the gas-phase dissociative ionization e⁻ + Ir(dmae)2 → Ir(dmae) + dmae⁺ (rearranged) + 2 e⁻ (dmae: 2-dimethylaminoethoxo) was studied in ωB97M-V//ωB97X-D3(BJ) (remark: not checked against measurements), where its thermochemical threshold energy at 0 K equals 10.66 eV.
The reaction Si-O + H2O → Si-OH + H-O of one molecule with one Si-O bond in amorphous-phase HfSiO$_4$ (for cleavage of one typical Si–O bond of length 1.61 Å, Si center bound to 4 O, departing O bound to 1 Si and 2 Hf, angles at O of 96° and 159° to the bond) was studied in PBE0-D3(BJ) on r2SCAN+rVV10 geometries (remark: the same calculation in r2SCAN+rVV10 missed its lab check on reaction energies; a learned potential made the glass; other bonds change too; the search is unsure in glasses with a metal; the attacked bond doesn't fully break), where its reaction energy (from the free gas and the empty glass, negative if favourable) equals 0.13 eV.
Within r2SCAN+rVV10, Y-doped wurtzite AlN with Y on 8.33% of cation sites (stress-free, single Al$_{44}$Y$_4$N$_{48}$ special quasirandom structure, collective polarization reversal through the hexagonal-BN-like intermediate) (remark: not checked against measurements) is found to have a switching barrier of 217.4 meV per formula unit and an energy of the reversed state relative to the start, with the dopants left in place of 0.6 meV per formula unit.
The reaction O-H* + RuCp2 → O-Ru(C5H5)* + CpH (RuCp2 = bis(cyclopentadienyl)ruthenium) at a full inhibitor layer of butylphosphonic acid (bound by BuPO3H2 + OH* → PC4H10O3* + H2O; 3.4 per nm²) on amorphous SiO2 with 4.1 OH per nm² (1.45 nm² cell, gas at 10 Pa) was studied in transition-state theory on r2SCAN+rVV10 (remark: not checked against measurements; a structure isn't fully relaxed; from a constrained structure, not a true saddle; one patch of a glass that a learned potential made; the final products' energy is unknown; the slab has a lower form; with estimated vibrations), where its log10 of the net rate per site in s⁻¹, ignoring competing reactions (150 °C) equals -73.8, its log10 of the net rate per site in s⁻¹, ignoring competing reactions (250 °C) equals -59.9 and its log10 of the net rate per site in s⁻¹, ignoring competing reactions (350 °C) equals -50.4.
Within B3LYP-D4/C-PCM, the first transition state in the aqueous oxidation of the Si-Si bond of Si(OH)3-SiH3 (a cluster model of silicon) by H2O2 with HF (3 further explicit waters, etchant at 1 mol/L, its parts already together, multistep oxidation; at this point: Si-O forms and H transfer) is found to have a Si-Si distance (bond to the leaving group) of 2.362 Å, a magnitude of the imaginary frequency of 153 cm-1, a Si-O distance (forming bond) of 2.057 Å and an angle between the forming bond and the bond to the leaving group of 83 degrees.
Within r2SCAN, an O atom (bonded to 1 In, 2 Ga and 1 Zn; 3.96 Å from the defect) at interstitial H (charge -1; as a hydroxyl; nearest metals Ga at 2.4 Å, Zn at 2.5 Å, Zn at 2.5 Å, In at 2.6 Å and Ga at 2.8 Å) in amorphous In-Ga-Zn oxide (In:Ga:Zn = 1:2:1) (remark: such values missed their lab check; a learned potential made the glass; metals trap two of the electrons, and in HSE06 such forms are almost never as stable as charge +1) is found to have a quadrupole coupling C_Q of ¹⁷O of -2.21 MHz and a field-gradient asymmetry η of 0.42.
The point defect P$_\text{Si}$ in Si$_2$N$_2$O (Cmc2$_1$, orthorhombic) (charge -2, spin 1/2, about C1 symmetry, nucleus: Si with 1 O at 1.62 Å and 3 N at 1.71 to 1.72 Å, 2.73 Å from the atom with the most spin) was studied in PBEsol on HSE06 geometries (remark: this charge is never the stable one; the isotropic part lacks core polarization), where its isotropic ²⁹Si hyperfine coupling a equals -25.2 MHz and its axial ²⁹Si hyperfine coupling b (A∥ = a + 2b) equals -1.90 MHz.
the gas-phase dissociative electron attachment e⁻ + Ge(O)Me2 → Ge(O)Me⁻ + CH3 was studied in r2SCAN-D4//ωB97X-D3(BJ) (remark: not checked against measurements), where its thermochemical threshold energy at 0 K equals 0.67 eV.
An O atom (bonded to 3 Al at 1.70 to 1.88 Å; 5.0 Å from the defect's centre; 5.1 Å into the amorphous Al2O3 from the interface at the Ga face (0001) of GaN) at an O vacancy (charge 0; 3.6 Å into the amorphous Al2O3 from the interface at the Ga face (0001) of GaN) in a stack of (0001) GaN capped with Al$_2$O$_3$ was studied in HSE06 (remark: one small model of the interface; the glass has partly ordered), where its intrinsic-atomic-orbital (IAO) charge of O (ground state) equals -0.92 e.
Within HSE06 ΔSCF on r2SCAN+rVV10 geometries, a C atom (in C9H17HfN2; bonded to 3 H and N; one of 4 alike) of the adsorbed product of the step Si-H* + HfCp(NMe2)3 → Si-Hf(C5H5)(NMe2)2* + HNMe2 on H-covered Si(100)-p(2×1) with all dimers doubly occupied (one H per dimer Si) (adsorbate coverage of 0.85 per nm²) (remark: its lab check passed, but had no case like this; the product may have lower forms) is found to have a core-level C 1s binding energy (from the vacuum level of the adsorbate-free surface, calibrated to one measured line) of 290.72 eV.
interstitial H in a-InGaZnO$_4$ at a reduced density of 5.24 g/cm³ (model 6 (168 atoms/cell), Fermi level at E$_C$, reservoir ½H$_2$) was studied in HSE06 (remark: a learned potential made the glass; not checked against measurements), where its formation energy at the most stable site (charge -1, counting only the hydride at -1) equals 0.23 eV.
Al(CH3)3 on a clean TaC(100) slab (molecular adsorption, coverage 0.78 nm⁻²) was studied in vdW-DF2 (remark: the same calculation in r2SCAN+rVV10 missed its lab check; counts from the monomer, though the vapour can be largely dimers), where its adsorption energy (negative if bound) equals -1.07 eV.